Computed values

Task: estimate the LDA result for Al₄Se₃S₃ (P1, No. 1) (remark: doubtful: it includes the strain energy of another functional's geometry).
Answer: alloy formation enthalpy from the Cc parent compounds Al₂Se₃ and Al₂S₃ 7.460 meV atom⁻¹